Crystal; Case; Functional; Remark; ω_harm [1/cm]; Harmonic wavenumber with deuterium substituted for hydrogen [1/cm]
α-cristobalite SiO2(101) with 4.9 single silanols per nm²; "band of the Si-O stretch of O bonded to Hf and Si (mixed with the Hf-O stretch of O bonded to Hf and Si; one mode per cell) at the reacting site before the step O-HfCl3* + glycol → O-HfCl2(OCH2CH2OH)* + HCl (earlier: HfCl4 binds at O-H and loses Cl as HCl), 1.6 nm² cell"; r²SCAN+rVV10; such values missed their lab check in r2SCAN+rVV10; 1031; 1033